C$_7$H$_6$N$_2$ binding to [Cu(H$_2$O)$_6$]²⁺ in water (giving [Cu(C$_7$H$_6$N$_2$)(H$_2$O)$_5$]²⁺ + H$_2$O), ligand, in any protonation state: benzimidazole
functional: r2SCAN-D4/SMD//B3LYP-D4 with 12 explicit outer waters
remark: the same calculation in ωB97M-V/SMD missed its lab check; the method's mean absolute error on like measurements is 2.9 log units
log K for binding at 25 °C: 5.7

aqueous equilibrium [Au(SO4)(H2O)]⁻ + SO4²⁻ ⇌ [Au(SO4)2]³⁻ + H2O, ligand, in any protonation state: sulfate
functional: r2SCAN-D4/SMD//B3LYP-D4 with no outer waters
remark: the same calculation in ωB97M-V/SMD missed its lab check; the method's mean absolute error on like measurements is 10.1 log units
log K for binding at 25 °C: 6.9

aqueous complexation reaction [Rh(NH$_3$)$_4$(H$_2$O)$_2$]3+ + NH$_3$ = [Rh(NH$_3$)$_5$(H$_2$O)]3+ + H$_2$O
functional: DLPNO-CCSD(T)/CBS//B3LYP-D4 plus ωB97M-V/SMD solvation with no outer waters
remark: the same calculation in ωB97M-V/SMD missed its lab check; the method's mean absolute error on like measurements is 9.5 log units
log K for binding at 25 °C: 10.9

binding of C$_6$H$_{18}$N$_4$ to [Ru(H$_2$O)$_6$]³⁺ in water to give [Ru(C$_6$H$_{18}$N$_4$)(H$_2$O)$_2$]³⁺ and 4 H$_2$O, ligand, in any protonation state: triethylenetetramine
functional: ωB97M-V/SMD//B3LYP-D4 with no outer waters
remark: this method missed its lab check; the method's mean absolute error on like measurements is 9.3 log units
log K for binding at 25 °C: 54.8
standard free energy of reaction (ΔG°_r, 25 °C): -312.9 kJ mol⁻¹